Simulation summary

Formula; Space group; System; Theory; Result
Mg3CoRh2Sn3; P-62m; -; r²SCAN; Curie-Weiss temperature θCW 240 K
BaGa2SiO6; C2/c; at 300 K; r²SCAN; "median group velocity of heat-carrying phonons along the direction of highest thermal conductivity 2.1 km s⁻¹; median τph (heat carriers, highest-κ direction) 1.3 ps"
Mn2MoNb3; No. 123; -; r2SCAN+SOC; "MAE/V -0.16 MJ/m³; magnetocrystalline energy -0.046 meV per magnetic atom"
Ni9MoMg2; No. 160; -; r2SCAN+SOC; "Mo orbital magnetic moment (spin quantization axis along c) 0.003 μB; orbital moment μL of Mo for spins parallel to the a axis 0.000 μB"